| Crystal | Symmetry | Functional | SOC-induced valence-band spin splitting [meV] | α (VB spin splitting) [eV Å] | Spin-orbit-induced spin splitting in the conduction band [meV] | Spin-splitting parameter α of the conduction band [eV Å] |
|---|---|---|---|---|---|---|
| potassium bismuth double tungstate | C2/c | r2SCAN + spin-orbit coupling | 0.00 | 0.00 | 0.00 | 0.00 |